Q: What does r2SCAN meta-GGA give for Cr3Sn (Pm-3n) (remark: doubtful)?
A: The Hill-averaged shear modulus GH is 92.29 GPa, the E_VRH is 242.5 GPa, the elastic stiffness coefficient c11 is 345.0 GPa, the elastic stiffness coefficient c12 is 153.5 GPa, the polycrystalline Poisson's ratio ν (Hill average) is 0.314 and the longitudinal wave velocity of the polycrystalline aggregate is 6.330 km/s.

Task: estimate the MACE-MPA-0 (machine-learned potential) result for NiV8 (I4/mmm).
Answer: Hill-averaged shear modulus GH 49.48 GPa, E_VRH 136.8 GPa, elastic stiffness coefficient c11 269.1 GPa, elastic stiffness coefficient c12 152.8 GPa, elastic stiffness coefficient c13 154.6 GPa and elastic stiffness coefficient c33 275.2 GPa

Task: estimate the PET-MAD-S 1.6 (machine-learned potential) result for Be3CdS3Se (Amm2).
Answer: Hill-averaged shear modulus GH 35.73 GPa, E_VRH 92.83 GPa, polycrystalline Poisson's ratio ν (Hill average) 0.299, longitudinal wave velocity of the polycrystalline aggregate 5.824 km/s, polycrystalline transverse sound velocity 3.117 km/s and Debye temperature (elastic) 397.3 K

Task: estimate the PET-OMAD-S+D3(BJ) (machine-learned potential) result for LaInSe3 (R3m).
Answer: Hill-averaged shear modulus GH 10.13 GPa, E_VRH 28.23 GPa, elastic stiffness coefficient c11 60.19 GPa, elastic stiffness coefficient c12 32.36 GPa, elastic stiffness coefficient c13 34.88 GPa and elastic stiffness coefficient c33 72.55 GPa

Q: What does SevenNet-l3i5 (machine-learned potential) give for Cd5HgSe3Te3 (P3m1)?
A: The Hill-averaged shear modulus GH is 11.77 GPa, the E_VRH is 31.93 GPa, the elastic stiffness coefficient c11 is 53.06 GPa, the elastic stiffness coefficient c12 is 32.52 GPa, the elastic stiffness coefficient c13 is 24.95 GPa and the elastic stiffness coefficient c33 is 62.02 GPa.

Task: estimate the MACE-MPA-0 (machine-learned potential) result for Cu2NiSn (P4/mmm).
Answer: Hill-averaged shear modulus GH 46.30 GPa, E_VRH 123.8 GPa, elastic stiffness coefficient c11 165.4 GPa, elastic stiffness coefficient c12 115.6 GPa, elastic stiffness coefficient c13 98.19 GPa and elastic stiffness coefficient c33 186.4 GPa

Q: What does r2SCAN meta-GGA give for Bi3In3SeTe5 (Cm)?
A: The Hill-averaged shear modulus GH is 10.77 GPa, the E_VRH is 27.57 GPa, the polycrystalline Poisson's ratio ν (Hill average) is 0.280, the longitudinal wave velocity of the polycrystalline aggregate is 2.286 km/s and the polycrystalline transverse sound velocity is 1.264 km/s.

Task: estimate the PET-MAD-S 1.6 (machine-learned potential) result for Cd2P2Ra (P-3m1).
Answer: Hill-averaged shear modulus GH 24.38 GPa, E_VRH 62.83 GPa, elastic stiffness coefficient c11 85.19 GPa, elastic stiffness coefficient c12 30.71 GPa, elastic stiffness coefficient c13 25.99 GPa and elastic stiffness coefficient c33 112.2 GPa

Task: estimate the MACE-MPA-0 (machine-learned potential) result for IrNiRh4Zr2 (Cmmm).
Answer: Hill-averaged shear modulus GH 105.8 GPa, E_VRH 271.4 GPa, polycrystalline Poisson's ratio ν (Hill average) 0.283, longitudinal wave velocity of the polycrystalline aggregate 5.535 km/s, polycrystalline transverse sound velocity 3.046 km/s and Debye temperature (elastic) 406.4 K

Task: estimate the PET-MAD-S 1.6 (machine-learned potential) result for BeCu2ZrS4 (Ama2).
Answer: Hill-averaged shear modulus GH 33.75 GPa, E_VRH 89.94 GPa, frequency of the highest optical mode at Γ in the computed cell 555.8 1/cm, energy relative to the I-42m ordering -27.96 meV atom⁻¹, polycrystalline Poisson's ratio ν (Hill average) 0.332 and longitudinal wave velocity of the polycrystalline aggregate 5.700 km/s

Q: What does N12 give for BiF6K (R-3)?
A: The Hill-averaged shear modulus GH is 6.00 GPa, the E_VRH is 15.65 GPa, the elastic stiffness coefficient c11 is 25.90 GPa, the elastic stiffness coefficient c12 is 12.83 GPa and the elastic stiffness coefficient c13 is 6.16 GPa.

Task: estimate the MACE-MPA-0 (machine-learned potential) result for Al2Co4NiPt (Cmmm).
Answer: Hill-averaged shear modulus GH 62.04 GPa, E_VRH 166.2 GPa, polycrystalline Poisson's ratio ν (Hill average) 0.340, longitudinal wave velocity of the polycrystalline aggregate 5.256 km/s, polycrystalline transverse sound velocity 2.590 km/s and Debye temperature (elastic) 376.1 K

Task: estimate the r2SCAN meta-GGA result for Mg2O8Ti3 (C2/m).
Answer: Hill-averaged shear modulus GH 45.95 GPa, E_VRH 125.6 GPa, polycrystalline Poisson's ratio ν (Hill average) 0.366, longitudinal wave velocity of the polycrystalline aggregate 7.600 km/s and polycrystalline transverse sound velocity 3.490 km/s

Q: What does MACE-MPA-0 (machine-learned potential) give for Al2O6ScY (P-3m1)?
A: The Hill-averaged shear modulus GH is 85.92 GPa, the E_VRH is 221.2 GPa, the elastic stiffness coefficient c11 is 252.6 GPa, the elastic stiffness coefficient c12 is 121.0 GPa, the elastic stiffness coefficient c13 is 138.4 GPa and the elastic stiffness coefficient c33 is 263.7 GPa.

Task: estimate the MACE-MPA-0+D3(BJ) (machine-learned potential) result for BiCu2Te4Y (P2/m).
Answer: Hill-averaged shear modulus GH 18.97 GPa, E_VRH 49.78 GPa, polycrystalline Poisson's ratio ν (Hill average) 0.312, longitudinal wave velocity of the polycrystalline aggregate 3.121 km/s, polycrystalline transverse sound velocity 1.631 km/s and Debye temperature (elastic) 180.6 K

Task: estimate the SevenNet-0 (machine-learned potential) result for Pd3Pb4 (C2/m).
Answer: Hill-averaged shear modulus GH 13.57 GPa, E_VRH 37.99 GPa, polycrystalline Poisson's ratio ν (Hill average) 0.400, longitudinal wave velocity of the polycrystalline aggregate 2.672 km/s, polycrystalline transverse sound velocity 1.093 km/s and Debye temperature (elastic) 127.7 K

Task: estimate the SevenNet-0 (machine-learned potential) result for FeGaSi2 (Cmcm).
Answer: Hill-averaged shear modulus GH 40.19 GPa, E_VRH 111.0 GPa, polycrystalline Poisson's ratio ν (Hill average) 0.381, longitudinal wave velocity of the polycrystalline aggregate 6.053 km/s, polycrystalline transverse sound velocity 2.656 km/s and Debye temperature (elastic) 377.4 K

Q: What does DFT (PBEsol) give for VPd2Au (R-3m) (remark: doubtful: differences from other cells or methods may come from unequal k-meshes, smearings or other settings)?
A: The Hill-averaged shear modulus GH is 57.62 GPa, the E_VRH is 157.3 GPa, the elastic stiffness coefficient c11 is 290.5 GPa, the elastic stiffness coefficient c12 is 171.0 GPa, the elastic stiffness coefficient c13 is 129.8 GPa and the elastic stiffness coefficient c33 is 313.3 GPa.

Task: estimate the PET-OMAD-S (machine-learned potential) result for HgZnSe2 (Pmc21).
Answer: Hill-averaged shear modulus GH 18.95 GPa, E_VRH 51.04 GPa, polycrystalline Poisson's ratio ν (Hill average) 0.347, longitudinal wave velocity of the polycrystalline aggregate 3.410 km/s, polycrystalline transverse sound velocity 1.652 km/s and Debye temperature (elastic) 188.2 K

Task: estimate the PET-MAD-S 1.6 (machine-learned potential) result for As2PdSrZn (I-4m2).
Answer: Hill-averaged shear modulus GH 20.07 GPa, E_VRH 54.80 GPa, elastic stiffness coefficient c11 119.7 GPa, elastic stiffness coefficient c12 40.15 GPa, elastic stiffness coefficient c13 54.17 GPa and elastic stiffness coefficient c33 80.02 GPa

Q: What does SevenNet-l3i5 (machine-learned potential) give for MgSiSe3 (C2/c)?
A: The Hill-averaged shear modulus GH is 14.64 GPa, the E_VRH is 38.56 GPa, the polycrystalline Poisson's ratio ν (Hill average) is 0.317, the longitudinal wave velocity of the polycrystalline aggregate is 3.728 km/s, the polycrystalline transverse sound velocity is 1.930 km/s and the Debye temperature (elastic) is 221.6 K.

Task: estimate the r2SCAN meta-GGA result for CScSeY (P63mc).
Answer: Hill-averaged shear modulus GH 75.55 GPa, E_VRH 185.1 GPa, elastic stiffness coefficient c11 205.2 GPa, elastic stiffness coefficient c12 70.26 GPa, elastic stiffness coefficient c13 55.68 GPa and elastic stiffness coefficient c33 234.9 GPa

Task: estimate the GAM result for RaO (F-43m).
Answer: Hill-averaged shear modulus GH 10.35 GPa, E_VRH 28.71 GPa, energy relative to the rock-salt phase 7.64 meV atom⁻¹, polycrystalline Poisson's ratio ν (Hill average) 0.387 and longitudinal wave velocity of the polycrystalline aggregate 2.893 km/s

In the lab, CSi (mixed 4H and 6H, P63mc) shows a Young's modulus of 440 GPa (ceramic, 1 wt% C added, 0.22 wt% O in powder, mainly 6H). In the lab, CSi (phase not stated) shows a Poisson's ratio of 0.19 (bulk value), a longitudinal speed of sound of 11.94 km/s (ceramic, sintered, 3.16 g/cm3) and a transverse speed of sound of 7.57 km/s (typical polycrystalline ceramic, density 3.16 g/cm3). In the lab, CSi (α, P63mc) shows a shear modulus of 178 GPa (ceramic, 298 K, sintered).
Task: estimate the r2SCAN meta-GGA result for CSi (Pnnm).
Answer: Hill-averaged shear modulus GH 175.1 GPa, E_VRH 410.9 GPa, polycrystalline Poisson's ratio ν (Hill average) 0.173, longitudinal wave velocity of the polycrystalline aggregate 12.01 km/s and polycrystalline transverse sound velocity 7.546 km/s